{"compound": "low-density amorphous InGaZnO₄ (5.24 g/cm³)", "system": "8 O atoms (those within 4 Å of the defect) at an O vacancy holding one H (charge -1; as H on metal; the missing O was bonded to 2 Ga and 1 Zn; nearest metals Ga at 1.8 Å, Zn at 2.0 Å, Ga at 2.8 Å, Zn at 3.1 Å and Zn at 3.6 Å)", "method": "DFT-r2SCAN", "remark": "not checked against measurements; a learned potential made the glass; it may ionize in a larger cell; metals trap two of the electrons, and in HSE06 such forms are almost never as stable as charge +1; without the cell's charged background, about 0.2 eV higher per unit of positive charge", "site-averaged initial-state O 1s CLBE shift relative to the same sites without the defect [eV]": 0.00}
{"compound": "amorphous In-Ga-Zn-O (In:Ga:Zn = 1:3:2)", "system": "O atom (bonded to 2 Ga and 1 Zn; 3.23 Å from the defect) at interstitial H (charge -1; as a hydroxyl; nearest metals Zn at 2.4 Å, Zn at 2.5 Å, Ga at 2.5 Å, Zn at 2.8 Å and In at 3.1 Å)", "method": "LAK on r2SCAN geometries", "remark": "such values missed their lab check; a learned potential made the glass; metals trap two of the electrons, and in HSE06 such forms are almost never as stable as charge +1; includes a lasting rearrangement of the glass", "¹⁷O quadrupole coupling C_Q (eQV_zz/h) [MHz]": -4.00}
{"compound": "H-passivated 4H-SiC(0001̄) surface with bilayer steps", "system": "reaction SiHCl(g) + H* → SiH2Cl* (insertion in a surface bond) at a surface Si atom at a step's edge, lateral cell area of 2.62 nm²", "method": "transition-state theory on ωB97M-V//r2SCAN+rVV10", "remark": "not checked against measurements", "log10 of the gas-surface reaction rate in s⁻¹ per free site at a reactant gas pressure of 1 Torr and 1100 °C": 2.2, "log10 of the gas-surface reaction rate in s⁻¹ per free site at a reactant gas pressure of 1 Torr and 1350 °C": 2.3, "log10 of the gas-surface reaction rate in s⁻¹ per free site at a reactant gas pressure of 1 Torr and 1600 °C": 2.3, "log10 of the surface reaction rate constant in s⁻¹, starting from the adsorbed state, at 1100 °C": 10.2, "log10 of the surface reaction rate constant in s⁻¹, starting from the adsorbed state, at 1350 °C": 10.5, "log10 of the surface reaction rate constant in s⁻¹, starting from the adsorbed state, at 1600 °C": 10.7}
{"compound": "vacancy-compensated La-doped Pca2₁ HfO₂, La on 6.25% of cation sites and vacancies on 1.56% of O sites", "system": "one Hf₃₀La₂O₆₃ quasi-random supercell as a single-domain (001) film, equibiaxial strain of -2%, Voigt axes set with 1 on the long axis and 3 on the polarization vector counted from the fluorite structure", "method": "r2SCAN+rVV10", "e33^clamped-ion [C m⁻²]": 0.62, "internal-strain term of e33 [C m⁻²]": -1.48, "elastic stiffness coefficient C33, clamped-ion contribution [GPa]": 454}
{"compound": "gas-phase dissociation ZnCl2(PH3)⁺ (in loosely held pieces) → ZnCl(PH3)⁺ + Cl", "method": "ωB97M-V//ωB97X-D3(BJ)", "remark": "not checked against measurements; DFT may falsely share the charge between the ion's pieces", "0 K dissociation energy [eV]": 1.14}
{"compound": "a bilayer of α-In2Se3-type In2S3 (fourfold side up) on α-In2Se3-type In2S3 (fourfold side down) in AbBcA AcBbA stacking", "system": "sites lettered from the bottom, anions in capitals", "method": "optB86b-vdW", "remark": "not checked against measurements; a layer's own planes slip at some shifts, so it may keep its form only by symmetry; sensitive to the choice of valence shells", "total energy relative to the AbBcA BaCcB stacking [meV per unit cell]": 100.79, "d_int (distance between the layers' facing atomic planes) [Å]": 3.687}
{"compound": "free-standing wurtzite (P6_3mc) GaN(112̄0) slab with 10 cation layers", "system": "-2% in-plane biaxial strain, unpassivated", "method": "r2SCAN on r2SCAN+rVV10 geometries", "remark": "not checked against measurements", "surface formation energy (mean of both faces, relative to the equally strained crystal) [J m-2]": 2.06, "energy relative to the bulk wurtzite (P63mc) phase without strain [meV per cation]": 379.4, "energy of the equally strained crystal that it was cut from relative to the bulk wurtzite (P63mc) phase without strain [meV per cation]": 26.6, "size of the vacuum-level shift from one face to the other [eV]": 0.00}
{"compound": "free-standing (111) slab of monoclinic (P21/c) HfO₂ with 5 cation layers", "system": "p(2×1) cell, clean slab", "method": "one-shot HSE06 on r2SCAN+rVV10 orbitals and geometries", "remark": "not checked against measurements", "surface formation energy (mean of both faces) [J m-2]": 1.35, "E − E(bulk monoclinic P21/c) [meV per cation]": 409.6}
{"compound": "phosphosilicate glass with one P to eight Si (modelled as Si32P4O74)", "system": "reaction P-O + NH3 → P-NH2 + H-O of one molecule with one P-O bond, mean over 3 typical bonds", "method": "r2SCAN on r2SCAN+rVV10 geometries", "remark": "the same calculation in r2SCAN+rVV10 missed its lab check on reaction energies; the glass is a bond-switching model", "net reaction energy E_rxn (reference: molecule in vacuum and empty glass matrix, negative values favorable) [eV]": 0.50}
{"compound": "bare TiN(100)", "system": "surface Ti atom (bonded to 5 N, and to O of the adsorbate; 0.1 Å below the adsorbate-free surface's top heavy atom) beside intact adsorbed MeOH, coverage 0.86 per nm²", "method": "r2SCAN+rVV10", "min. Ti-N bond distance [Å]": 2.06, "Ti-N bond length (max) [Å]": 2.14, "substrate–adsorbate bond distance d(Ti–O) [Å]": 2.25}
{"compound": "the reaction CHNH2* → NH2* + CH* on Ru(0001)", "method": "rev-vdW-DF2", "r(C···N) of the scissile bond in the transition structure [Å]": 1.98, "imaginary frequency of the transition state (magnitude, rigid slab) [cm⁻¹]": 422, "net Bader charge of the adsorbate at the transition state [e]": -0.54, "ZPE correction to E_a,fwd [eV]": -0.12}
{"compound": "the gas-phase dissociative electron attachment e⁻ + YH2(NH2) → YH2 + NH2⁻", "method": "CCSD(T)//ωB97X-D3(BJ)", "remark": "not checked against measurements", "thermochemical threshold E_th(0 K) [eV]": 3.70}
{"compound": "Ti(NMe2)4 adsorbed on bare anatase TiO2(101)", "system": "undissociated, 0.52 molecules/nm²", "method": "r2SCAN+rVV10", "remark": "not checked against measurements; partly dissociated, with a bond stretched by over 18%; at best metastable, as a reacted form is lower in r2SCAN+rVV10", "ΔE_ads (negative means binding) [eV]": -2.13}
{"compound": "gas-phase reaction ReCp(CO)2(thf) → ReCp(CO)2 + THF", "system": "thf: tetrahydrofuran", "method": "PBE0-D3(BJ)", "Re-L bond length in the reactant (L = leaving ligand, bound through O) [Å]": 2.195, "total Mayer-Wiberg bond order to the leaving ligand": 0.30, "relaxed force constant (1/compliance constant) of the scissile bond [N/m]": 132, "sum of Bader atomic charges over the leaving ligand in the reactant [e]": 0.07, "unrelaxed electronic dissociation energy [kJ/mol]": 138}
{"compound": "α-cristobalite SiO2(101) with 4.9 single silanols per nm²", "system": "C atom (in C3H7ClSi; bonded to 2 H, C and Si) of the adsorbed product of the step O-Si(nPr)Cl2* + H → O-Si(nPr)Cl* + HCl (earlier: Si(nPr)Cl3 binds at O-H and loses Cl as HCl), coverage 0.61 per nm²", "method": "r2SCAN ΔSCF on r2SCAN+rVV10 geometries", "remark": "its lab check passed, but had no case like this; the product may have lower forms", "C 1s core-electron binding energy (CEBE) from the adsorbate-free substrate's vacuum level on a scale anchored to one measured line [eV]": 289.94}
{"compound": "hcp cobalt", "system": "S_{Co} center", "method": "RPBE", "remark": "this method missed its lab check", "formation energy change ΔE_form for a -1.5% hydrostatic change in cell volume [meV]": 22, "formation energy change ΔE_form for a +1.5% hydrostatic change in cell volume [meV]": -27, "ΔE_f at -2% biaxial strain in the (001) plane [meV]": 39, "ΔE_f at +2% biaxial strain in the (001) plane [meV]": -110, "change in defect formation energy at -1% strain under uniaxial stress along [100] [meV]": 6, "change in defect formation energy at +1% strain under uniaxial stress along [100] [meV]": -14}
{"compound": "amorphous In-Ga-Zn oxide (In:Ga:Zn = 2:1:2)", "system": "In atom (bonded to 5 O at 2.03 to 2.23 Å), defect-free, quenched sample 4", "method": "r2SCAN with semicore states", "remark": "such values missed their lab check, which had only other elements; a learned potential made the glass", "nuclear quadrupole interaction constant C_Q(¹¹⁵In) [MHz]": -176}
{"compound": "breakup of a free As(OH) molecule into atomic arsenic and OH⁻ on electron capture", "method": "CCSD(T)//ωB97X-D3(BJ)", "remark": "not checked against measurements", "thermochemical threshold E_th(0 K) [eV]": 1.34}
{"compound": "the gas-phase silylation Sn(CH3)4 + SiH4 → Sn(SiH3)(CH3)3 + CH4", "method": "r2SCAN-D4//ωB97X-D3(BJ)", "remark": "not checked against measurements", "reaction enthalpy ΔH_r (298 K) [kJ/mol]": -45.9}
{"compound": "the gas-phase dissociative electron attachment e⁻ + Nb(NtBu)(NEt2)3 → Nb(NtBu)(NEt2)2 + NEt2⁻", "method": "PBE0-D3(BJ)//ωB97X-D3(BJ)", "remark": "not checked against measurements", "thermochemical threshold E_th(0 K) [eV]": 2.89}
{"compound": "F₂ adsorbed on the clean Ti(0001) surface", "system": "coverage 0.84 per nm², reacted: split into 2 × F (on Ti), 1 F-F bond opened", "method": "r2SCAN+rVV10", "remark": "the slab's magnetism is unchecked; the slab's magnetism is probably much exaggerated", "length of the shortest adsorbate-to-surface F-Ti bond [Å]": 2.07}
{"compound": "reaction 13 Al(CH3CH(CH2)CH3)3(g) + 3 TiF4(g) → Ti3Al(s) + 12 Al(CH3CH(CH2)CH3)2F(g) + 15/2 CH3CH(CH3)CH3(g) + 15/2 CH3C(CH2)CH3(g)", "method": "ωB97M-V with measured sublimation enthalpies and rev-vdW-DF2's formation energy of the solid", "remark": "this method missed its lab check", "Δ_rH(298 K) [eV]": -2.91}
{"compound": "Ru2Si", "space_group": "Pnma", "system": "free-standing 0.62 nm thick (001) film, 10 atomic layers, both faces Si-terminated and cut 0.24 Å above the next Ru layer", "method": "PBEsol + non-self-consistent spin-orbit coupling on rescaled r2SCAN geometries", "Fermi-level DOS per atom [states/(eV atom)]": 0.715}
{"compound": "W(110) bearing 3.5 terrace F per nm²", "system": "etch step *WO + *F → WOF(g) (the W is an adatom, and takes F from the terrace), A = 1.13 nm² per surface cell", "method": "RPBE//r2SCAN+rVV10", "remark": "not checked against measurements; a higher saddle may lie on the way; the saddle may be that of another motion", "energy barrier [eV]": 0.27, "reverse barrier from the adsorbed products [eV]": 1.18}